Simulation summary

At the DFT-PBEsol level, Mg-doped polar orthorhombic Hf0.5Zr0.5O2 (Pca2₁) with Mg on 3.12% of cation sites and charge-compensating vacancies on 1.56% of O sites ((111)-oriented film at +3% epitaxial strain, biaxial, one Zr16Hf15MgO63 special quasirandom structure, uniform switching in which polar layers become spacers and vice versa) (remark: not checked against measurements) shows an energy of the polarization-reversed state with respect to the starting state, for a fixed dopant arrangement of 9.0 meV per formula unit and a Psp (half the switching charge along c) of 41.1 μC/cm².

According to DFT (LDA), Pca2_1 HfO2:(Al,Sc) with 3.12% Al and 3.12% Sc on the cation sublattice and 1.56% charge-compensating V_O on the O sublattice (stress-free boundary conditions, one quasirandom Hf30AlScO63 simulation cell, whole-cell polarization switching that swaps polar and spacer layers) (remark: not checked against measurements) has an energy of the polarization-reversed state with respect to the starting state, for a fixed dopant arrangement of 9.6 meV per formula unit and a Psp (half the switching charge along c) of 52.9 μC/cm².